Computed values

Q: What does diffusion Monte Carlo on cohesion (with LDA's fixed nodes, against r2SCAN+rVV10) give for cubic Be3N2?
A: The DMC correction to E_coh is -0.34 eV atom⁻¹.

Task: estimate the r²SCAN result for TaW2Mn4B4 in I4/mmm.
Answer: bulk elastic modulus 282 GPa

Task: estimate the r²SCAN result for Fe2Co in P4/mmm.
Answer: computed band gap 0.00 eV

Q: What does r²SCAN give for Ca2RhSi in P4/nmm?
A: The E_form is -0.52 eV atom⁻¹.

Q: What does r²SCAN give for a (001) slab of FeNi2Ge3 in Pnma?
A: The surface energy σ is 1.59 J/m².

Q: What does r2SCAN+U+rVV10 give for FeWO4Cl in P4/nmm?
A: The E(trial's own order) − E(lowest order found, collinear or not) is 0.0 meV per magnetic atom, the noncollinear stabilization energy with the crystal structure held fixed is 0.0 meV per magnetic atom, the noncollinear stabilization energy relative to the most stable collinear configuration is 0.0 meV per magnetic atom, the energy gain of noncoplanar order over the lowest coplanar or collinear state is 0.0 meV per magnetic atom, the energy gain of the most stable spin configuration, collinear or otherwise, over ferromagnetic alignment is 32 meV per magnetic atom and the magnetization allowing for noncollinear spins is 0.00 T.

Q: What does r²SCAN give for ZnFe2S4 in Pmn21?
A: The max. atomic moment is 3.42 μB, the μ_0M_s is 0.00 T and the energy by which FM order is favored over the best competing order is -495 meV per magnetic atom.

Task: estimate the r2SCAN+U+rVV10 result for YCoTiI7 in C2/m.
Answer: E_form -0.98 eV atom⁻¹

Task: estimate the r²SCAN result for BaZnPtTe3 in Cmc21.
Answer: E_form -0.96 eV atom⁻¹

Task: estimate the r²SCAN result for orthorhombic Gd2TiO5.
Answer: density 6.60 g/cc, E_compound − E_competing phases -33 meV per atom and cohesive energy 7.03 eV atom⁻¹

Q: What does r²SCAN give for Fe4Co4PtGa in P4/mmm?
A: The net magnetization is 0.00 Bohr magnetons per atom.

Task: estimate the r²SCAN result for Ru5B2 in P-6m2.
Answer: density 10.81 g/cc, E_compound − E_competing phases 38 meV per atom, cohesive energy 6.43 eV atom⁻¹ and DOS at EF 0.48 per eV per atom